WMoS2Te2 (space group P21/m), I substituting for S (next to 3 W), 1 in 8; rev-vdW-DF2; DOS near EF (about ±0.4 eV) 0.387 states/eV per atom
V5S4(101) slab (space group I4/m), film thickness 8.8 Å; r2SCAN; DOS near EF (about ±0.2 eV) 0.660 states/eV per atom
Hf2TiTaN (space group P4/mmm); optB86b-vdW; DOS near EF (about ±0.4 eV) 0.749 states/eV per atom
Ta2NbWC4(110) slab (space group P4mm), film thickness 8.8 Å; HSE06 (remark: doubtful: it includes the strain energy of another functional's geometry); surface energy γ 1.6 J/m2
LaAuN (space group P4/nmm), neutral point defect V_Au, 24-atom supercell, referenced to the pure elements; AM05 (remark: doubtful: it includes the strain energy of another functional's geometry); formation energy E_f 0.9 eV
Mg2ZnS2Se (space group Cmc21), (110) surface, 6.0 Å film; r2SCAN+D3(BJ)-ATM+SOC; electron affinity (EA) 3.0 eV
Hf2Zn (space group I4/mmm), (100) surface, 9.6 Å film; r2SCAN; mean nearest-neighbour distance 2.840 Å; vertical distance between the film's topmost and bottommost nuclei 7.920 Å; shortest interatomic contact 2.818 Å
polonium(10-10) slab (space group R-3m), film thickness 6.9 Å; r2SCAN; calculated band gap 0.0 eV [measured: bulk Po (β, simple rhombohedral, R-3m): band gap 0 eV (metallic, no gap)]
NbVMn2 (space group P4/mmm), Mg substituting for Mn, 25% Mg; revTPSS; DOS near EF (about ±0.4 eV) 0.747 states/eV per atom
Pd5AgZn4 (space group P4/mmm); r2SCAN+SOC; DOS near EF (about ±0.4 eV) 0.249 states/eV per atom
ScBiSe3(010) slab (space group P21/m), film thickness 7.9 Å; HSE06; E_vac − E_VBM 6.1 eV
NbCoAl (space group I4mm), vanadium atom occupying a Nb lattice site, 1 of 9 replaced; PBEsol; DOS near EF (about ±0.4 eV) 0.869 states/eV per atom; spin polarization P close to the Fermi level -1.06 %; total magnetic moment per cell 0.786 μB; maximum local spin moment 0.103 μB
tetra-auricupride (AuCu), point defect Er_Au, 1 of 16 replaced; PBEsol; DOS near EF (about ±0.4 eV) 0.482 states/eV per atom; spin polarization P close to the Fermi level -35.47 %; total magnetic moment per cell 2.612 μB; maximum local spin moment 2.576 μB
Y6RuI10 (space group P-1), neutral point defect O_i, supercell size: 34 atoms; CAM-B3LYP (remark: doubtful); calculated maximum gap around the Fermi energy 3.164 eV
Sr3Ti2O6 (space group I4/mmm); r2SCAN; calculated band gap 0.0 eV
InGa5Te4S2 (space group Cm), atomically thin sheet, 2-layer; r2SCAN+D3(BJ); CBM effective mass 0.32 mₑ
Cd5Se4Te (space group I-4), (100) surface, 4.9 Å film; HSE03; E_vac − E_VBM 6.0 eV
Tl2PbHfS4 (space group C2/c), neutral point defect Pb_Tl, supercell size: 32 atoms; r2SCAN; calculated maximum gap around the Fermi energy 1.020 eV; calculated energy of the lowest unoccupied state relative to the highest occupied state 0.000 eV
antifluorite Rb2O (space group Fm-3m), (110) surface, 4.7 Å film; PBEsol; calculated minimum direct energy gap 0.841 eV
Fe3As (space group P63/mmc); PBEsol; bulk elastic modulus 149 GPa
cubic perovskite potassium tantalate, point defect Pb_K, 1 of 8 replaced; HSE06; calculated maximum gap around the Fermi energy 3.591 eV; calculated energy of the lowest unoccupied state relative to the highest occupied state 0.000 eV [measured: KTaO3 (Pm-3m): band gap 3.5 eV (n-type)]
potassium trichloride(001) slab (space group P-1), film thickness 15.2 Å; PBEsol; electron affinity (EA) 4.7 eV
Co2Ni2InSb (space group P-6m2), neutral In-on-Co antisite, 36-atom cell, from the pure elements; PBEsol (remark: not the ground state); formation energy E_f 0.3 eV
YPd3S4 (space group Pm-3n); r2SCAN; unit-cell edge length a 6.672 Å [measured: a = 6.635 Å (NaPt3O4 type, powder diffraction)]
TiNiAl5 (space group P4/mmm); r2SCAN+rVV10; volume per atom 15 Å^3/atom
Cu2P (space group Fm-3m), (111) surface, 9.4 Å film; HSE06 (remark: doubtful: it includes the strain energy of another functional's geometry); surface energy γ 0.7 J/m2
Ru2RhAl3 (space group P4/mmm), neutral Al vacancy (next to 8 Ru), 24-atom cell; HSE06; DOS near EF (about ±0.4 eV) 0.540 states/eV per atom
LiBaBiICl5 (space group P1); DD-r2SCANH; calculated band gap 5.3 eV
Ta4B7P (space group P6/mmm), far pair; HSE06; DOS near EF (about ±0.4 eV) 0.283 states/eV per atom
rock-salt TiC (space group Fm-3m), S substituting for C, 1 in 27; r2SCAN; unit-cell edge length a 4.353 Å; doped-site bond distance d_avg, averaged over the 6 nearest neighbours 2.318 Å; ΔV_atom/V_atom 1.727 %
Rh2Zn4GeSi(11-20) slab (space group P-6m2), film thickness 6.1 Å; HSE06 (remark: doubtful: the cells may differ in a second way, such as a distortion that only some of them made, so their differences needn't come from the stated change); DOS near EF (about ±0.2 eV) 0.353 states/eV per atom
La4CuZn (space group P4/mmm), (110) surface, 5.2 Å film; HSE06; calculated band gap 0.0 eV